| Formula | Symmetry | System | Functional | Remark | Isotropic ¹⁷⁷Hf hyperfine coupling a [MHz] | Axial ¹⁷⁷Hf hyperfine coupling b (A∥ = a + 2b) [MHz] |
|---|---|---|---|---|---|---|
| monoclinic HfO2 | P21/c | S on O's site next to Ta on Hf's site, charge 0, spin 1/2, on the O site with 3 Hf at a mean 2.08 Å, about C1 symmetry, nucleus: Hf with 6 O at 2.04 to 2.34 Å and 1 S at 2.38 Å, 4.43 Å from the atom with the most spin | HSE06 | hardly checked against measurements for such a metal; the isotropic part lacks core polarization | 21.2 | 1.12 |